DFT results

Q: What does LAK on r2SCAN geometries give for a Zn atom (bonded to 4 O; 3.65 Å from the defect) at an O vacancy (charge +2; the missing O was bonded to 1 In, 1 Ga and 1 Zn; nearest metals Zn at 2.0 Å, In at 2.3 Å, Ga at 2.9 Å, Zn at 3.2 Å and Ga at 3.3 Å) in low-density a-InGaZnO4 (ρ = 4.75 g/cm³) (remark: such values missed their lab check; a learned potential made the glass)?
A: The nuclear quadrupole coupling constant C_Q of ⁶⁷Zn is 42.5 MHz.